compound  symmetry  system  theory  remark  density of states within about 0.2 eV of the Fermi level [states/eV per atom]
tetragonal Ag$_{3}$CuAl$_{2}$(110) surface  P4mm  film thickness 8.6 Å  r2SCAN meta-GGA  -  0.294
tetragonal Ag$_{3}$CuAl$_{3}$(110) surface  I4mm  film thickness 6.3 Å  DFT (PBEsol)  doubtful  0.309
orthorhombic Zr$_{2}$TiIr$_{2}$In$_{3}$(010) surface  Amm2  film thickness 6.4 Å  DFT-LDA  -  0.872
hexagonal Zr$_{3}$PtCu$_{2}$Al$_{3}$(10$\bar{1}$0) surface  P$\bar{6}$2m  film thickness 11.4 Å  r²SCAN+SOC  -  0.597
trigonal RuCu$_{2}$Al$_{6}$  P$\bar{3}$m1  -  DFT (PBEsol)  doubtful  0.384
monoclinic Au$_{3}$In$_{2}$Bi$_{2}$(001) surface  C2/m  film thickness 17.2 Å  HSE12s  -  0.312
hexagonal MgLaAg$_{2}$(11$\bar{2}$0) surface  P6$_{3}$/mmc  film thickness 9.6 Å  DFT (PBEsol)  -  0.787
monoclinic Ag$_{2}$Al  P2$_{1}$/m  -  DFT (PBEsol)  -  0.258